Compound, Symmetry, System, Functional, Remark, Result
IrO₂, "P4₂/mnm, #136", "vacancy-assisted Zr migration, at an Ir lattice site with a paired Ir vacancy, rich limits bounded by the pure elements or by spontaneously forming vacancies, no competing compounds included", PBEsol on r2SCAN geometries, the same calculation in r2SCAN missed its lab check; a structure wasn't relaxed in its final electronic state; diffusion in real samples may be far faster, Q with thermal equilibrium vacancies (Ir-rich limit) 7.62 eV; Q with thermal equilibrium vacancies (O-rich limit) 4.97 eV
MoC, "P-6m2, #187", "vacancy-assisted Zr migration, at a Mo lattice site with a paired Mo vacancy, rich limits bounded by the pure elements or by spontaneously forming vacancies, no competing compounds included", RPBE on r2SCAN geometries, the same calculation in r2SCAN missed its lab check; diffusion in real samples may be far faster, Q with thermal equilibrium vacancies (Mo-rich limit) 8.05 eV; Q with thermal equilibrium vacancies (C-rich limit) 7.68 eV
Hf, "P6₃/mmc, #194", "vacancy-assisted Bi migration, substitutional on the Hf site, paired with V_Hf", optB86b-vdW on r2SCAN geometries, the same calculation in r2SCAN missed its lab check on differences between solutes, activation energy of diffusion with equilibrium vacancies 2.81 eV; extrinsic diffusion activation energy (fixed vacancy concentration) 0.49 eV
Mo₃Al, "Pm-3n, #223", "vacancy-assisted Y migration, at a Mo lattice site with a paired Mo vacancy, rich limits bounded by the pure elements or by spontaneously forming vacancies, no competing compounds included", optB86b-vdW on r2SCAN geometries, the same calculation in r2SCAN missed its lab check; diffusion in real samples may be far faster, Q with thermal equilibrium vacancies (Mo-rich limit) 6.02 eV; Q with thermal equilibrium vacancies (Al-rich limit) 5.72 eV
HfC, Fm-3m, "Au migration by the vacancy mechanism, on Hf's site, paired with a vacancy of Hf, rich limits set by the pure elements or spontaneous vacancies, ignoring other compounds", RPBE on r2SCAN geometries, the same calculation in r2SCAN missed its lab check; an upper bound; a lower path may be missing; diffusion in real samples may be far faster, Q with thermal equilibrium vacancies (Hf-rich limit) 8.85 eV; Q with thermal equilibrium vacancies (C-rich limit) 7.73 eV
Mo, "Im-3m, #229", "vacancy-assisted Os migration, substitutional on the Mo site, paired with V_Mo", PBEsol on r2SCAN geometries, the same calculation in r2SCAN missed its lab check on differences between solutes, activation energy of diffusion with equilibrium vacancies 3.84 eV; extrinsic diffusion activation energy (fixed vacancy concentration) 0.86 eV
Ti, "P6₃/mmc, #194", "vacancy-assisted Sc migration, substitutional on the Ti site, paired with V_Ti", RPBE on r2SCAN geometries, the same calculation in r2SCAN missed its lab check on differences between solutes; a structure wasn't relaxed in its final electronic state, activation energy of diffusion with equilibrium vacancies 2.55 eV; extrinsic diffusion activation energy (fixed vacancy concentration) 0.46 eV
TaN, "P-62m, #189", "vacancy-assisted In migration, at a Ta lattice site with a paired Ta vacancy, rich limits bounded by the pure elements or by spontaneously forming vacancies, no competing compounds included", DFT-r2SCAN, this method missed its lab check; may not be converged with the cell's size; diffusion in real samples may be far faster, Q with thermal equilibrium vacancies (Ta-rich limit) 7.35 eV; Q with thermal equilibrium vacancies (N-rich limit) 4.65 eV
Ta₂C, "P-3m1, #164", "vacancy-assisted Ca migration, at a Ta lattice site with a paired Ta vacancy, rich limits bounded by the pure elements or by spontaneously forming vacancies, no competing compounds included", RPBE on r2SCAN geometries, the same calculation in r2SCAN missed its lab check; diffusion in real samples may be far faster, Q with thermal equilibrium vacancies (Ta-rich limit) 7.91 eV; Q with thermal equilibrium vacancies (C-rich limit) 6.92 eV
MoP, "P-6m2, #187", "vacancy-assisted Mg migration, at a Mo lattice site with a paired Mo vacancy, rich limits bounded by the pure elements or by spontaneously forming vacancies, no competing compounds included", optB86b-vdW on r2SCAN geometries, the same calculation in r2SCAN missed its lab check; a structure wasn't relaxed in its final electronic state; a saddle isn't fully relaxed; diffusion in real samples may be far faster, Q with thermal equilibrium vacancies (Mo-rich limit) 5.96 eV; Q with thermal equilibrium vacancies (P-rich limit) 4.59 eV
TiSi, "Pnma, #62", "vacancy-assisted Ag migration, substituting for Si, with an Si vacancy partner, cell setting b < c < a, rich conditions bounded by the elemental phases or by spontaneous vacancy formation, other compounds neglected", optB86b-vdW on r2SCAN geometries, the same calculation in r2SCAN missed its lab check; an upper bound; diffusion in real samples may be far faster, Q with thermal equilibrium vacancies (Ti-rich limit) 4.05 eV; Q with thermal equilibrium vacancies (Si-rich limit) 5.60 eV
NbSi₂, "P6₂22, #180", "vacancy-assisted Rh migration, at a Si lattice site with a paired Si vacancy, rich limits bounded by the pure elements or by spontaneously forming vacancies, no competing compounds included", DFT-r2SCAN, this method missed its lab check; diffusion in real samples may be far faster, Q with thermal equilibrium vacancies (Nb-rich limit) 2.11 eV; Q with thermal equilibrium vacancies (Si-rich limit) 2.92 eV